{"formula": "Zr2Sn2PtS10", "sg": "P-3m1", "case": "In substituting for Zr, 1 in 6", "xc": "OFR2", "remark": "doubtful: it includes the strain energy of another functional's geometry", "substitution energy E_sub [eV]": 4.43}
{"formula": "Ga2AlN2As", "sg": "P3m1, #156", "case": "cadmium dopant on an aluminum site (3-fold site), 1-in-6 replacement", "xc": "GGA-PBEsol", "substitution energy E_sub [eV]": 0.81}
{"formula": "Hg2Zn3S4Se", "sg": "Cm, #8", "case": "phosphorus dopant on a sulfur site (site 3 of 4), 1-in-20 replacement", "xc": "DFT-LDA", "remark": "doubtful: it includes the strain energy of another functional's geometry", "substitution energy E_sub [eV]": 1.91}
{"formula": "Ta2W2Se7Te", "sg": "Pm, #6", "case": "scandium dopant on a tantalum site (next to 5 Se and 1 Te), 1-in-4 replacement", "xc": "rVV10", "substitution energy E_sub [eV]": -0.56}
{"formula": "chalcopyrite magnesium germanium phosphide", "case": "selenium dopant on a magnesium site, 1-in-8 replacement", "xc": "GGA-PBEsol", "substitution energy E_sub [eV]": 2.38}
{"formula": "Sn3SeTe2", "sg": "P-3m1, #164", "case": "arsenic dopant on a selenium site, 1-in-4 replacement", "xc": "r²SCAN", "remark": "doubtful", "substitution energy E_sub [eV]": 0.71}
{"formula": "Hf4TaSe10", "sg": "P-3m1", "case": "As substituting for Se (site 1 of 5), 1 in 40", "xc": "PET-MAD-S 1.6 (machine-learned potential)", "remark": "doubtful: it includes the strain energy of another functional's geometry", "substitution energy E_sub [eV]": 2.11}
{"formula": "V5S4", "sg": "I4/m, #87", "case": "bromine dopant on a sulfur site, 1-in-12 replacement", "xc": "GGA-PBEsol", "substitution energy E_sub [eV]": 2.24}
{"formula": "Ni3Sn-type Ni3In", "case": "bismuth dopant on a nickel site, 1-in-18 replacement", "xc": "r²SCAN", "substitution energy E_sub [eV]": 1.71}
{"formula": "V2RhGa", "sg": "I4/mmm, #139", "case": "zinc dopant on a gallium site, 1-in-8 replacement", "xc": "r²SCAN", "substitution energy E_sub [eV]": 0.77}
{"formula": "MgCdHg6S8", "sg": "P-42m, #111", "case": "bromine dopant on a sulfur site (next to 1 Cd and 3 Hg), 1-in-16 replacement", "xc": "PBEsol+D3", "remark": "doubtful: it includes the strain energy of another functional's geometry", "substitution energy E_sub [eV]": 0.50}
{"formula": "Pb4SnSeTe4", "sg": "R-3m, #166", "case": "indium dopant on a tin site, 1-in-4 replacement", "xc": "HSE", "substitution energy E_sub [eV]": 0.20}
{"formula": "Co5Al4Ge", "sg": "P4/mmm, #123", "case": "nickel dopant on a cobalt site (site 2 of 3), 1-in-20 replacement", "xc": "N12", "remark": "doubtful: it includes the strain energy of another functional's geometry", "substitution energy E_sub [eV]": 0.10}
{"formula": "Y3RhIn2Al3", "sg": "P31m, #157", "case": "silicon dopant on an aluminum site, 1-in-9 replacement", "xc": "GGA-PBEsol", "substitution energy E_sub [eV]": 0.03}
{"formula": "Cd2SSe", "sg": "P-1", "case": "Br substituting for S (site 1 of 2), 1 in 9", "xc": "WC", "remark": "doubtful: it includes the strain energy of another functional's geometry", "substitution energy E_sub [eV]": -0.66}
{"formula": "RbCrCl3", "sg": "C2/c, #15", "case": "bismuth dopant on a chromium site (site 2 of 2), 1-in-8 replacement", "xc": "MACE-MPA-0 (machine-learned potential)", "remark": "not the ground state", "substitution energy E_sub [eV]": 1.03}
{"formula": "Ni3Se4O10Cl2", "sg": "C2/m, #12", "case": "bismuth dopant on a selenium site, 1-in-8 replacement", "xc": "HSE", "remark": "not the ground state", "substitution energy E_sub [eV]": 1.31}
{"formula": "pyrite-type palladium pernitride", "sg": "Pa-3, #205", "case": "titanium dopant on a palladium site, 1-in-16 replacement", "xc": "MACE-MPA-0 (machine-learned potential)", "remark": "doubtful", "substitution energy E_sub [eV]": -3.11}
{"formula": "TaMo3Se6Te2", "sg": "P3m1, #156", "case": "antimony dopant on a molybdenum site (site 2 of 3), 1-in-9 replacement", "xc": "r²SCAN", "remark": "doubtful: it includes the strain energy of another functional's geometry", "substitution energy E_sub [eV]": 3.67}
{"formula": "Y2NbIr3", "sg": "P6_3/mmc, #194", "case": "tantalum dopant on a niobium site, 1-in-6 replacement", "xc": "r²SCAN", "substitution energy E_sub [eV]": -0.23}
{"formula": "CaCuSn", "sg": "Pnma, #62", "case": "arsenic dopant on a tin site, 1-in-8 replacement", "xc": "MACE-MPA-0 (machine-learned potential)", "substitution energy E_sub [eV]": -0.68}
{"formula": "Zr4InN2", "sg": "Cmcm, #63", "case": "cadmium dopant on an indium site, 1-in-4 replacement", "xc": "r2SCAN+D3(BJ)-ATM", "remark": "doubtful: it includes the strain energy of another functional's geometry", "substitution energy E_sub [eV]": 0.46}
{"formula": "ordered Ge2.5Si1.5C3", "sg": "Cm, #8", "case": "arsenic dopant on a silicon site (site 3 of 3), 1-in-9 replacement", "xc": "r2SCAN+SOC", "remark": "doubtful: it includes the strain energy of another functional's geometry", "substitution energy E_sub [eV]": 2.18}
{"formula": "Pd13Si2", "sg": "P-1", "case": "Bi substituting for Si, 1 in 4", "xc": "vdW-DF-cx", "remark": "doubtful: it includes the strain energy of another functional's geometry", "substitution energy E_sub [eV]": 1.92}
{"formula": "Sr2Bi2O5", "sg": "P2_1/m, #11", "case": "zirconium dopant on a bismuth site (site 1 of 2), 1-in-8 replacement", "xc": "GGA-PBEsol", "substitution energy E_sub [eV]": -4.30}
{"formula": "Ca5GaGe2", "sg": "I4/mcm", "case": "Sn substituting for Ga, 1 in 4", "xc": "DFT-LDA", "remark": "doubtful: it includes the strain energy of another functional's geometry", "substitution energy E_sub [eV]": -1.20}
{"formula": "Nb3S4", "sg": "P6_3/m, #176", "case": "zirconium dopant on a niobium site, 1-in-12 replacement", "xc": "HSE", "substitution energy E_sub [eV]": -1.06}
{"formula": "Y5Pd4In", "sg": "P4/mmm, #123", "case": "lanthanum dopant on an yttrium site (14-fold site), 1-in-20 replacement", "xc": "HSE", "substitution energy E_sub [eV]": 0.35}
{"formula": "LaNiAuSn2", "sg": "Cmme, #67", "case": "antimony dopant on a tin site (5-fold site), 1-in-12 replacement", "xc": "GGA-PBEsol", "substitution energy E_sub [eV]": -0.12}
{"formula": "CrB-type yttrium monosilicide", "sg": "Cmcm, #63", "case": "tin dopant on a silicon site, 1-in-16 replacement", "xc": "GGA-PBEsol", "substitution energy E_sub [eV]": 0.55}
{"formula": "Mg2VO4", "sg": "Fd-3m", "case": "Ag substituting for V, 1 in 4", "xc": "r²SCAN", "remark": "doubtful", "substitution energy E_sub [eV]": 7.11}
{"formula": "W2C", "sg": "P-31m", "case": "Na substituting for W, 1 in 18", "xc": "DFT-LDA", "remark": "doubtful: it includes the strain energy of another functional's geometry", "substitution energy E_sub [eV]": 1.84}